DFT results

## B diffusion along the Σ3(111)[1-10] symmetric tilt GB in fcc Rh
r2SCAN results
remark: this method missed its lab check
interstitial B migration energy along [1-10]: 1.66 eV
interstitial B migration energy along [11-2]: 1.66 eV

## B diffusion in bulk W
PBEsol results
remark: the same calculation in r2SCAN missed its lab check
interstitial B hop barrier: 1.60 eV

## boron grain-boundary diffusion along the CSL Σ5 (210)[001] symmetric tilt boundary in face-centred cubic iridium
PBEsol results
remark: the same calculation in r2SCAN missed its lab check
interstitial B migration energy along [001]: 1.63 eV
interstitial B migration energy along [1-20]: 2.11 eV